{"compound": "triclinic MoO4Zn", "system": "Na interstitial defect (Na_i)", "method": "r2SCAN, against HSE06's band edges", "defect's donor level, below the conduction-band bottom [eV]": 1.28, "defect's deepest level, from the nearer band edge [eV]": 1.28}
{"compound": "AgGaHg2Se4", "space_group": "I-42m", "method": "DFT-HSE06", "volume [Å³/atom]": 27.2}
{"compound": "Y2Sc2O", "space_group": "P4/mmm", "system": "(001) surface", "method": "DFT-r2SCAN", "surface energy [J/m2]": 1.18}
{"compound": "Ag16Zn8Sn7MoTe8S24", "space_group": "Cm", "method": "r2SCAN+rVV10", "density [g/cm³]": 5.31, "energy above competing phases [meV/atom]": 113, "cohesive energy [eV/atom]": 3.32}
{"compound": "RbLiSnF6", "space_group": "P-31c", "system": "(10-10) surface", "method": "HSE06, as a correction to r2SCAN+rVV10", "ionisation energy by HSE06 [eV]": 10.27, "electron affinity by HSE06 at the most stable face [eV]": 2.23}
{"compound": "GeSe2Sr", "space_group": "Pmc21", "method": "r2SCANh", "calculated least direct gap [eV]": 1.34, "calculated band gap with spin-orbit coupling [eV]": 1.24, "density [g/cm³]": 5.03, "energy above competing phases [meV/atom]": 60}
{"compound": "In2SSb(210)", "space_group": "P4/mmm", "method": "r2SCAN+rVV10", "work function [eV]": 4.49}
{"compound": "InS6Sc3(11-20)", "space_group": "R3", "method": "band alignment in G0W0 (on r2SCAN's bands)", "remark": "a learned potential puts a cut that couldn't be used 0.38 J/m² lower", "ionisation energy by G0W0 [eV]": 7.52, "electron affinity by G0W0 at the most stable face [eV]": 4.78}
{"compound": "orthorhombic O3SnSr", "space_group": "Pnma", "method": "r2SCAN+rVV10", "formation energy [eV/atom]": -2.56}
{"compound": "B9MgN", "space_group": "R-3m", "system": "substitutional Co impurity at the B site (CoB)", "method": "r2SCAN, against HSE06's band edges", "defect's donor level, below the conduction-band bottom [eV]": 1.85, "defect's acceptor level, above the valence-band top [eV]": 1.74, "defect's deepest level, from the nearer band edge [eV]": 0.63, "peak of the defect's emission [eV]": 1.37, "defect's classical barrier to capture [eV]": 1.29}
{"compound": "Ba3F12Y2", "space_group": "P4/mbm", "method": "DFT-r2SCAN", "density [g/cm³]": 5.09, "energy above competing phases [meV/atom]": 30, "cohesive energy [eV/atom]": 5.80}
{"compound": "Ge6La4Mg7", "space_group": "C2/m", "method": "DFT-r2SCAN", "density [g/cm³]": 4.76, "energy above competing phases [meV/atom]": -4, "cohesive energy [eV/atom]": 3.66, "states at Fermi level [per eV per atom]": 0.29}